Relaxed structures from a DFT study of an O vacancy near the interface of Al2O3 on Si(001)

They can include metastable forms and reference structures, such as a clean host or a free molecule. Learned potentials proposed many of the starting structures, and made any amorphous part.

A reaction's end (Al54H6O92Si104), relaxed in r2SCAN:
256
Lattice="10.8885 0 0 0 10.8885 0 0.0498 0.3116 31.9149" pbc="T T T"
O 1.431 4.226 0.041
O 4.016 7.08 0.111
Si 8.354 2.57 0.546
Si 0.221 5.282 0.528
Si 5.093 5.912 0.537
Si 5.991 10.415 0.496
Si 7.72 8.747 0.642
Si 10.679 0.432 0.682
Si 2.546 3.174 0.699
Si 3.029 8.24 0.731
Si 6.85 1.326 1.838
Si 1.364 6.947 1.811
Si 6.787 6.962 1.847
Si 9.545 4.155 1.875
Si 9.477 9.685 1.881
Si 1.414 1.536 1.961
Si 4.089 4.328 1.981
Si 4.3 9.667 2.008
Si 2.823 0.14 3.236
Si 5.496 2.825 3.151
Si 8.185 5.576 3.167
Si 0.014 8.301 3.174
Si 8.187 0.123 3.346
Si 10.875 2.843 3.322
Si 2.69 5.644 3.312
Si 5.526 8.256 3.381
Si 6.835 4.202 4.547
Si 4.135 1.524 4.599
Si 1.363 4.234 4.643
Si 9.538 6.944 4.564
Si 1.397 9.659 4.553
Si 9.545 1.487 4.683
Si 4.086 6.945 4.676
Si 6.864 9.631 4.71
Si 0.049 0.111 5.966
Si 5.468 0.144 5.989
Si 2.748 2.86 5.966
Si 8.17 2.874 5.982
Si 5.469 5.545 5.952
Si 10.888 5.598 5.973
Si 2.726 8.321 5.983
Si 8.226 8.269 6.016
Si 1.391 1.484 7.333
Si 4.109 4.21 7.326
Si 9.537 4.23 7.34
Si 1.375 6.95 7.342
Si 6.825 6.908 7.337
Si 4.091 9.669 7.344
Si 9.586 9.652 7.345
Si 6.825 1.503 7.356
Si 2.732 0.125 8.709
Si 8.21 0.127 8.692
Si 10.897 2.844 8.687
Si 5.452 2.865 8.699
Si 2.751 5.572 8.682
Si 8.185 5.572 8.714
Si 0.033 8.307 8.714
Si 5.46 8.289 8.687
Si 4.094 1.494 10.04
Si 1.374 4.213 10.034
Si 6.84 9.65 10.043
Si 9.545 1.487 10.087
Si 6.825 4.208 10.065
Si 4.112 6.918 10.065
Si 9.543 6.963 10.054
Si 1.373 9.658 10.092
Si 5.495 0.162 11.371
Si 2.711 2.827 11.39
Si 8.15 2.837 11.44
Si 5.51 5.584 11.439
Si 10.902 5.593 11.379
Si 2.738 8.271 11.414
Si 8.185 8.298 11.441
Si 10.889 0.117 11.473
Si 4.136 4.149 12.693
Si 9.505 4.268 12.72
Si 4.152 9.663 12.668
Si 1.367 1.495 12.813
Si 6.804 1.472 12.844
Si 1.356 6.916 12.782
Si 6.877 6.937 12.853
Si 9.493 9.66 12.855
Si 2.8 5.5 13.999
Si 10.805 2.918 14.07
Si 5.512 8.404 14.091
Si 2.82 10.965 14.055
Si 5.398 2.826 14.181
Si 8.235 5.544 14.248
Si 10.848 8.25 14.172
Si 8.118 11.012 14.277
Si 4.122 6.963 15.245
Si 1.425 4.169 15.354
Si 1.395 9.658 15.375
Si 9.451 1.635 15.542
Si 4.104 1.378 15.561
Si 6.754 4.189 15.558
Si 9.574 6.916 15.699
Si 6.719 9.682 15.706
Si 0.429 0.595 16.434
Si 2.157 2.251 16.528
Si 2.645 8.119 16.606
Si 5.657 5.941 16.668
Si 0.51 5.778 16.761
Si 7.854 2.687 17.037
Si 7.957 8.123 17.014
Si 5.469 0.266 17.219
O 1.559 6.995 17.189
O 6.828 6.933 17.324
O 6.906 1.31 17.557
H 4.847 5.468 17.805
O 3.589 8.695 17.77
H 0.166 0.328 17.879
H 4.554 2.799 17.909
O 2.187 2.356 18.199
H 5.013 3.333 18.152
O 0.455 5.011 18.214
O 8.534 8.782 18.381
O 8.149 3.259 18.511
Al 1.721 0.873 19.294
Al 1.147 3.631 19.252
O 1.586 10.05 19.324
Al 7.216 1.021 19.354
Al 3.724 8.365 19.451
O 8.904 0.639 19.627
O 2.589 4.69 19.565
O 5.42 7.664 19.638
Al 1.21 6.076 19.713
O 0.463 2.061 19.785
O 7.957 5.665 19.823
O 5.549 4.704 19.854
Al 8.696 9.683 19.9
Al 6.306 6.23 20.013
O 2.282 7.506 20.017
O 10.72 7.233 20.058
Al 7.528 3.825 20.157
O 6.859 10.291 20.163
O 6.511 2.246 20.346
Al 4.631 0.322 20.444
Al 0.893 8.801 20.365
O 3.051 1.126 20.464
Al 3.987 4.456 20.567
O 0.374 4.702 20.584
Al 9.909 1.651 20.675
Al 9.131 6.711 20.653
O 4.338 9.521 20.651
O 10.21 9.657 20.817
Al 6.058 8.822 20.918
O 8.072 8.212 21.04
O 9.047 3.154 21.114
O 4.214 3.094 21.66
O 6.18 6.611 21.787
O 3.466 5.539 21.978
O 5.24 0.767 22.056
O 10.594 0.96 22.139
Al 2.932 1.916 22.058
O 6.956 4.064 22.053
Al 10.458 4.569 22.115
O 1.414 9.208 22.117
Al 5.886 2.52 22.152
O 9.097 5.769 22.184
O 1.635 3.135 22.359
Al 10.694 10.039 22.548
Al 4.714 6.497 22.739
O 6.275 9.2 22.698
O 7.423 1.704 22.945
Al 8.39 3.153 22.935
Al 2.228 4.69 22.949
Al 8.215 8.485 22.882
O 0.77 5.66 23.036
Al 6.722 10.974 23.013
Al 7.253 5.606 23.084
O 4.035 8 23.238
O 10.008 8.299 23.15
O 2.2 0.914 23.289
O 8.402 10.242 23.317
Al 0.541 1.968 23.421
O 10.143 3.281 23.364
Al 2.458 8.765 23.415
O 5.319 2.739 24.014
O 5.519 5.583 23.985
Al 0.043 7.02 23.954
O 7.67 7.183 23.95
O 8.008 4.379 24.274
Al 4.989 9.203 24.295
O 10.887 10.668 24.308
O 3.018 4.167 24.421
O 1.5 7.842 24.587
O 5.765 10.831 24.564
Al 4.775 4.23 24.721
O 3.211 9.776 24.711
Al 9.241 10.448 24.887
Al 2.056 0.424 25.04
Al 5.04 1.417 25.118
O 1.021 2.105 25.225
O 10.278 6.164 25.351
Al 8.895 5.073 25.588
Al 7.419 7.686 25.647
O 5.727 8.293 25.642
O 3.396 1.566 25.671
O 8.6 9.026 25.736
Al 2.324 3.163 25.833
O 8.602 0.602 26.194
Al 2.017 8.445 26.218
O 7.733 6.098 26.436
O 4.51 4.345 26.495
O 1.463 10.221 26.475
O 5.861 1.996 26.584
O 1.864 4.91 26.551
O 9.888 4.221 26.802
O 3.487 7.438 26.76
Al 0.299 5.744 26.913
Al 3.405 5.703 27.069
Al 7.367 1.359 27.16
O 0.814 7.518 27.19
Al 5.203 8.11 27.42
Al 8.245 9.742 27.388
O 2.741 2.886 27.73
Al 4.733 2.866 27.697
O 7.251 8.283 27.687
Al 0.429 10.845 27.779
Al 9.684 2.969 27.982
O 9.951 9.715 27.991
O 7.969 2.647 28.153
Al 7.621 6.581 28.168
O 7.065 10.885 28.215
O 10.635 1.516 28.33
O 5.661 6.535 28.26
O 4.69 9.43 28.37
O 9.444 6.881 28.527
Al 10.658 8.119 28.498
O 0.522 5.221 28.68
O 4.435 1.355 28.788
O 3.326 5.273 28.849
Al 1.914 4.189 28.869
Al 2.707 1.539 28.956
O 5.613 3.775 28.963
O 1.812 10.934 28.962
Al 5.46 10.753 29.12
O 7.966 5.217 29.287
Al 5.012 5.397 29.424
Al 7.298 3.625 29.522
Al 9.816 5.4 29.615
O 9.902 3.505 29.673
O 1.646 2.692 29.892
O 0.588 8.565 29.897
Al 10.851 2.072 30.184
Al 1.406 9.935 30.398
O 5.703 10.903 30.839
O 0.382 0.421 31.032
O 5.53 5.557 31.04
O 7.533 3.146 31.145
O 10.287 6.005 31.165
H 8.184 8.679 31.171
H 3.412 2.858 31.536
O 2.62 9.618 31.528
O 9.778 1.982 31.882

A reaction's end (Al54H6O92Si104), relaxed in r2SCAN:
256
Lattice="10.8885 0 0 0 10.8885 0 0.0498 0.3116 31.9149" pbc="T T T"
O 4.056 7.09 0.084
Si 8.369 2.571 0.546
Si 0.254 5.294 0.512
Si 5.123 5.918 0.524
Si 6.014 10.425 0.49
Si 7.749 8.758 0.612
Si 10.7 0.422 0.676
Si 2.58 3.194 0.656
Si 3.06 8.253 0.685
Si 6.88 1.325 1.837
Si 1.405 6.957 1.783
Si 6.83 6.964 1.815
Si 1.452 1.545 1.919
Si 9.59 4.149 1.856
Si 9.507 9.677 1.865
Si 4.12 4.332 1.96
Si 4.327 9.665 1.984
Si 5.531 2.832 3.13
Si 8.231 5.579 3.135
Si 0.056 8.302 3.149
Si 2.86 0.151 3.203
Si 8.23 0.121 3.328
Si 0.034 2.84 3.298
Si 2.728 5.651 3.286
Si 5.566 8.254 3.348
Si 6.883 4.203 4.516
Si 9.586 6.941 4.533
Si 1.444 9.662 4.521
Si 4.179 1.525 4.569
Si 1.411 4.232 4.613
Si 4.135 6.941 4.647
Si 9.596 1.481 4.657
Si 6.91 9.623 4.677
Si 0.103 0.108 5.938
Si 5.522 0.142 5.947
Si 2.8 2.861 5.936
Si 8.223 2.873 5.947
Si 5.522 5.544 5.922
Si 0.051 5.596 5.938
Si 2.779 8.323 5.947
Si 8.277 8.266 5.982
Si 1.45 1.48 7.299
Si 6.882 1.494 7.315
Si 4.167 4.205 7.294
Si 9.597 4.224 7.301
Si 1.433 6.943 7.302
Si 6.884 6.902 7.302
Si 9.643 9.643 7.31
Si 4.157 9.667 7.299
Si 0.073 2.844 8.646
Si 2.81 5.569 8.645
Si 5.522 8.287 8.645
Si 2.809 0.122 8.662
Si 8.27 0.121 8.651
Si 5.514 2.855 8.661
Si 8.251 5.567 8.671
Si 0.096 8.297 8.674
Si 4.158 1.489 10.008
Si 9.614 1.481 10.035
Si 1.441 4.205 10
Si 6.898 4.196 10.013
Si 4.178 6.915 10.018
Si 9.615 6.945 10.016
Si 1.464 9.644 10.028
Si 6.908 9.639 10.003
Si 5.566 0.154 11.327
Si 0.106 0.114 11.382
Si 2.778 2.825 11.363
Si 8.23 2.839 11.392
Si 0.087 5.581 11.351
Si 5.579 5.572 11.372
Si 2.806 8.259 11.377
Si 8.259 8.281 11.393
Si 4.209 4.162 12.647
Si 4.22 9.658 12.625
Si 9.587 4.251 12.697
Si 9.635 9.644 12.739
Si 1.422 1.486 12.774
Si 6.884 1.474 12.78
Si 1.438 6.896 12.756
Si 6.947 6.896 12.789
Si 2.881 5.487 13.993
Si 5.578 8.356 14.006
Si 2.871 10.955 14.008
Si 8.307 0.139 14.11
Si 5.484 2.846 14.119
Si 10.874 2.899 14.068
Si 0.04 8.242 14.124
Si 8.299 5.516 14.212
Si 4.203 6.956 15.245
Si 1.472 9.639 15.346
Si 1.522 4.121 15.354
Si 7.001 9.61 15.431
Si 4.149 1.425 15.471
Si 9.511 1.605 15.54
Si 6.84 4.152 15.55
Si 9.65 6.892 15.639
Si 0.498 0.562 16.414
Si 2.226 2.216 16.607
Si 5.743 5.913 16.647
Si 2.692 8.09 16.603
Si 5.753 0.219 16.688
Si 0.556 5.744 16.705
Si 8.053 8.102 16.963
Si 7.877 2.62 17.09
O 1.597 6.959 17.124
O 6.884 6.962 17.25
O 6.825 1.273 17.583
H 0.176 0.263 17.838
H 4.977 5.391 17.796
O 3.553 8.639 17.828
H 5.135 10.329 17.766
O 0.414 5.012 18.162
O 2.192 2.318 18.275
O 8.556 8.806 18.322
O 8.2 3.262 18.514
H 5.036 0.804 19.327
Al 1.579 0.861 19.337
Al 0.975 3.644 19.273
O 1.506 10.033 19.307
Al 6.912 0.908 19.487
Al 3.67 8.287 19.502
O 8.698 0.63 19.671
O 0.283 2.053 19.699
O 2.409 4.671 19.67
Al 1.094 6.076 19.739
O 5.361 7.602 19.676
O 5.343 4.708 19.873
O 7.878 5.592 19.889
Al 8.61 9.641 19.893
O 2.193 7.484 20.048
Al 6.214 6.145 20.098
O 10.639 7.256 20.068
Al 7.634 3.766 20.211
O 6.823 10.116 20.166
O 6.585 2.319 20.439
Al 0.816 8.804 20.371
O 0.096 4.758 20.509
Al 3.84 4.435 20.627
Al 4.315 0.289 20.68
O 2.728 1.055 20.686
Al 9.785 1.588 20.677
Al 9.119 6.586 20.723
O 4.232 9.449 20.729
O 10.135 9.673 20.804
Al 5.972 8.758 20.961
O 8.066 8.113 21.072
O 9.071 3.133 21.236
O 4.074 3.033 21.688
O 6.122 6.608 21.845
O 3.414 5.543 22.043
O 5.23 0.747 22.1
O 10.556 0.946 22.114
Al 2.619 2.069 22.114
O 6.912 4.071 22.116
O 1.34 9.253 22.143
Al 5.822 2.529 22.157
O 1.421 3.354 22.244
Al 10.499 4.394 22.165
O 9.078 5.678 22.277
Al 10.585 10.043 22.532
O 6.195 9.176 22.737
Al 4.665 6.492 22.8
Al 8.167 8.445 22.873
O 7.375 1.695 23.021
Al 8.325 3.15 23.03
Al 2.156 4.755 23.013
Al 6.671 10.965 23.02
Al 7.22 5.588 23.133
O 0.702 5.695 23.056
O 9.962 8.333 23.195
O 3.964 7.978 23.306
O 8.33 10.213 23.28
O 2.033 1.096 23.433
Al 2.409 8.796 23.424
O 10.068 3.172 23.543
Al 0.258 1.713 23.703
O 5.274 2.753 24.022
Al 10.869 7.032 23.976
O 7.631 7.174 23.982
O 5.459 5.586 24.05
Al 4.961 9.214 24.295
O 10.679 10.836 24.307
O 2.936 4.093 24.428
O 7.935 4.371 24.357
O 1.442 7.894 24.611
O 3.214 9.891 24.613
O 5.774 10.829 24.613
Al 4.7 4.219 24.741
Al 9.07 10.472 24.884
Al 2.161 0.48 25.141
Al 5.07 1.437 25.135
O 10.232 6.181 25.384
O 0.971 2.027 25.478
Al 8.851 5.089 25.628
Al 7.356 7.687 25.666
O 5.669 8.299 25.669
O 3.438 1.612 25.755
O 8.514 9.045 25.751
Al 2.263 3.183 25.91
O 8.534 0.617 26.224
Al 1.934 8.412 26.264
O 1.446 10.201 26.443
O 4.435 4.352 26.515
O 1.82 4.948 26.534
O 7.695 6.12 26.476
O 5.858 2.041 26.606
O 9.849 4.248 26.846
O 3.424 7.453 26.79
Al 0.255 5.738 26.941
Al 3.347 5.715 27.103
Al 7.333 1.384 27.21
O 0.747 7.512 27.229
Al 5.154 8.124 27.443
Al 8.196 9.757 27.411
Al 4.683 2.871 27.7
O 7.205 8.303 27.732
Al 0.389 10.879 27.728
O 2.689 2.928 27.791
Al 9.657 2.987 28.016
O 9.922 9.732 27.98
O 7.946 2.661 28.201
Al 7.582 6.601 28.202
O 7.023 10.9 28.246
O 5.612 6.545 28.273
O 10.584 1.519 28.36
O 4.64 9.441 28.396
Al 10.603 8.14 28.53
O 9.397 6.9 28.575
O 0.499 5.227 28.708
O 4.391 1.36 28.792
O 3.28 5.295 28.891
O 1.773 10.938 28.922
Al 2.665 1.546 28.971
O 5.568 3.779 28.972
Al 1.878 4.201 28.983
Al 5.419 10.764 29.134
O 7.931 5.225 29.311
Al 4.976 5.403 29.432
Al 7.249 3.642 29.548
Al 9.783 5.41 29.638
O 9.892 3.519 29.705
O 1.613 2.67 29.948
O 0.554 8.566 29.921
Al 10.812 2.056 30.195
Al 1.4 9.934 30.37
O 5.693 10.93 30.846
O 0.383 0.406 31.028
O 5.546 5.544 31.033
H 8.213 8.699 31.139
O 7.524 3.152 31.163
O 10.283 6.021 31.178
H 3.461 2.899 31.492
O 2.648 9.618 31.471
O 9.778 1.963 31.878
O 1.529 4.574 31.903

A reaction's end (Al54H6O92Si104), relaxed in r2SCAN:
256
Lattice="10.8885 0 0 0 10.8885 0 0.0498 0.3116 31.9149" pbc="T T T"
O 1.444 4.24 0.031
O 4.031 7.091 0.108
Si 0.228 5.289 0.522
Si 5.102 5.919 0.535
Si 6 10.423 0.497
Si 8.361 2.574 0.551
Si 7.732 8.76 0.639
Si 10.687 0.433 0.687
Si 2.558 3.187 0.688
Si 3.039 8.249 0.724
Si 6.859 1.333 1.842
Si 1.374 6.957 1.804
Si 6.801 6.971 1.839
Si 9.558 4.162 1.873
Si 9.486 9.693 1.886
Si 1.428 1.547 1.952
Si 4.099 4.338 1.979
Si 4.309 9.676 2.004
Si 5.51 2.839 3.149
Si 2.838 0.156 3.231
Si 8.201 5.589 3.161
Si 0.031 8.312 3.172
Si 8.201 0.136 3.348
Si 10.892 2.854 3.317
Si 2.702 5.658 3.307
Si 5.541 8.267 3.374
Si 6.851 4.217 4.541
Si 1.414 9.675 4.548
Si 4.151 1.54 4.596
Si 1.378 4.248 4.638
Si 9.554 6.958 4.56
Si 9.562 1.502 4.679
Si 4.101 6.959 4.669
Si 6.878 9.643 4.706
Si 5.488 5.563 5.945
Si 0.069 0.128 5.96
Si 5.487 0.161 5.984
Si 2.767 2.879 5.961
Si 8.19 2.893 5.975
Si 0.018 5.615 5.968
Si 2.746 8.34 5.977
Si 8.244 8.285 6.011
Si 1.411 1.504 7.326
Si 6.847 1.522 7.348
Si 4.129 4.23 7.32
Si 9.557 4.249 7.335
Si 6.844 6.926 7.331
Si 1.395 6.969 7.335
Si 4.111 9.688 7.338
Si 9.606 9.671 7.337
Si 2.756 0.148 8.701
Si 8.234 0.149 8.684
Si 0.033 2.867 8.68
Si 5.475 2.886 8.691
Si 2.775 5.597 8.676
Si 8.207 5.594 8.707
Si 0.056 8.329 8.706
Si 5.483 8.311 8.68
Si 4.119 1.516 10.033
Si 1.401 4.237 10.027
Si 9.565 6.987 10.045
Si 6.866 9.673 10.034
Si 9.571 1.51 10.079
Si 6.846 4.231 10.056
Si 4.133 6.947 10.059
Si 1.397 9.683 10.082
Si 5.523 0.185 11.361
Si 2.741 2.854 11.382
Si 8.176 2.862 11.428
Si 0.041 5.621 11.366
Si 5.534 5.613 11.428
Si 2.763 8.306 11.41
Si 8.212 8.326 11.433
Si 0.032 0.144 11.463
Si 4.163 4.181 12.685
Si 9.531 4.297 12.701
Si 4.18 9.696 12.668
Si 1.4 1.522 12.805
Si 6.835 1.495 12.83
Si 1.38 6.949 12.771
Si 6.9 6.964 12.841
Si 9.528 9.688 12.843
Si 10.833 2.948 14.049
Si 2.824 5.537 13.986
Si 5.536 8.428 14.086
Si 2.862 11.009 14.062
Si 5.442 2.862 14.163
Si 8.265 5.576 14.227
Si 10.877 8.283 14.168
Si 8.156 0.153 14.261
Si 4.151 6.981 15.245
Si 1.439 4.214 15.331
Si 1.437 9.688 15.366
Si 9.487 1.671 15.526
Si 6.807 4.212 15.541
Si 4.15 1.448 15.564
Si 9.588 6.945 15.686
Si 6.765 9.703 15.685
Si 0.481 0.651 16.39
Si 2.187 2.329 16.52
Si 2.658 8.117 16.603
Si 5.679 5.932 16.656
Si 0.506 5.797 16.752
Si 7.922 2.733 17.038
Si 7.965 8.128 17.012
Si 5.562 0.33 17.179
O 1.556 7.011 17.163
O 6.831 6.943 17.31
O 6.966 1.367 17.543
H 0.236 0.375 17.839
H 3.11 0.369 17.751
H 4.878 5.403 17.778
O 3.565 8.666 17.811
H 2.771 10.601 17.933
O 2.167 2.446 18.186
O 0.441 5.038 18.207
O 8.53 8.774 18.386
O 8.222 3.306 18.506
Al 1.7 0.857 19.239
Al 1.11 3.634 19.24
Al 7.184 0.973 19.349
O 1.45 10.043 19.375
Al 3.715 8.291 19.482
O 8.884 0.615 19.62
O 2.543 4.699 19.6
Al 1.172 6.062 19.739
O 5.404 7.613 19.654
O 0.447 2.048 19.76
O 5.494 4.665 19.837
O 7.927 5.634 19.84
Al 8.672 9.66 19.914
Al 6.271 6.171 20.042
O 2.244 7.489 20.044
O 10.683 7.215 20.084
Al 7.554 3.791 20.154
O 6.853 10.252 20.181
O 6.524 2.234 20.329
O 3.027 1.096 20.434
Al 0.837 8.775 20.404
Al 4.606 0.293 20.452
Al 3.951 4.431 20.575
O 0.311 4.684 20.572
O 4.325 9.49 20.638
Al 9.903 1.623 20.662
Al 9.099 6.675 20.672
Al 6.051 8.782 20.926
O 10.148 9.619 20.869
O 9.046 3.125 21.132
O 8.035 8.169 21.053
O 4.183 3.055 21.652
O 6.152 6.571 21.806
O 5.235 0.742 22.042
Al 2.879 1.894 22.031
O 3.447 5.508 21.999
O 10.586 0.942 22.13
Al 5.868 2.499 22.141
O 6.94 4.038 22.054
Al 10.436 4.526 22.122
O 1.379 9.188 22.143
O 9.073 5.734 22.203
O 1.594 3.119 22.354
Al 10.66 10.027 22.568
O 6.248 9.173 22.706
Al 4.69 6.469 22.762
O 7.402 1.679 22.946
Al 8.369 3.126 22.948
Al 8.201 8.457 22.891
Al 2.203 4.662 22.961
O 0.747 5.633 23.036
Al 6.704 10.948 23.008
Al 7.232 5.578 23.097
O 4.013 7.976 23.244
O 9.986 8.276 23.18
O 2.184 0.9 23.291
O 8.38 10.217 23.32
Al 0.51 1.931 23.439
O 10.118 3.25 23.39
Al 2.437 8.743 23.426
O 5.303 2.719 24.009
O 5.5 5.562 24.007
Al 10.917 6.993 23.962
O 7.647 7.159 23.959
O 7.982 4.352 24.288
Al 4.974 9.183 24.294
O 10.848 10.681 24.312
O 2.998 4.138 24.428
O 1.485 7.816 24.598
O 5.749 10.812 24.562
Al 4.755 4.202 24.728
O 3.197 9.762 24.709
Al 9.208 10.437 24.894
Al 2.06 0.413 25.047
Al 5.033 1.401 25.119
O 1.014 2.081 25.238
O 10.263 6.14 25.358
Al 8.877 5.052 25.595
O 5.708 8.277 25.649
O 3.392 1.549 25.681
Al 7.399 7.667 25.653
O 8.574 9.013 25.744
Al 2.31 3.145 25.844
O 8.583 0.591 26.202
Al 1.997 8.424 26.228
O 7.72 6.083 26.444
O 4.491 4.324 26.502
O 1.447 10.203 26.471
O 5.85 1.983 26.586
O 1.851 4.897 26.555
O 9.871 4.203 26.81
O 3.469 7.423 26.77
Al 0.285 5.726 26.919
Al 3.392 5.687 27.077
Al 7.351 1.345 27.17
O 0.795 7.501 27.199
Al 5.186 8.095 27.428
Al 8.227 9.724 27.398
Al 4.719 2.849 27.701
O 2.723 2.871 27.737
O 7.232 8.267 27.698
Al 0.412 10.832 27.775
Al 9.668 2.953 27.99
O 9.936 9.701 27.996
O 7.954 2.63 28.166
Al 7.607 6.566 28.174
O 7.048 10.869 28.221
O 10.621 1.501 28.336
O 5.644 6.515 28.26
O 4.675 9.412 28.384
O 9.427 6.87 28.538
Al 10.643 8.105 28.509
O 0.509 5.207 28.685
O 4.42 1.339 28.791
Al 1.9 4.175 28.88
O 3.312 5.257 28.857
Al 2.692 1.524 28.96
O 5.597 3.758 28.971
O 1.797 10.92 28.958
Al 5.446 10.739 29.127
O 7.953 5.201 29.291
Al 4.998 5.382 29.428
Al 7.284 3.612 29.53
Al 9.803 5.387 29.619
O 9.892 3.493 29.679
O 1.635 2.677 29.902
O 0.577 8.553 29.906
Al 10.84 2.059 30.187
Al 1.397 9.924 30.398
O 5.705 10.906 30.842
O 0.377 0.411 31.036
O 5.53 5.554 31.039
O 7.531 3.143 31.154
O 10.282 6.001 31.164
H 8.201 8.697 31.168
H 3.426 2.88 31.523
O 2.626 9.621 31.517
O 9.783 1.982 31.887
